crystal; symmetry; case; method; result
Ga3ZnZr2; #166; neutral O interstitial (O_i), 24 atoms/cell; r2SCAN+rVV10; electronic density of states near the Fermi level (within about 0.4 eV) 0.391 states/eV per atom
AgSnY2; #123; -; PBEsol; "electronic density of states near the Fermi level (within about 0.4 eV) 0.801 states/eV per atom; G_VRH 24.93 GPa; Hill Young's modulus EH 67.01 GPa; elastic tensor component C11 109.3 GPa; elastic tensor component C12 36.73 GPa; elastic tensor component C13 66.80 GPa"
AgBiSn; #166; neutral Ag-on-Sn antisite defect (AgSn), 24 atoms/cell; r2SCAN; electronic density of states near the Fermi level (within about 0.4 eV) 0.226 states/eV per atom
N4Ti2VZr; #22; neutral N vacancy defect (Va_N) (next to 3 Ti, 1 V and 2 Zr), 32 atoms/cell; PBEsol; "electronic density of states near the Fermi level (within about 0.4 eV) 0.504 states/eV per atom; degree of spin polarisation around EF -1.09 %; net magnetic moment of the simulation cell (spin only) 0.445 μ_B; highest spin moment of any atom 0.937 μ_B"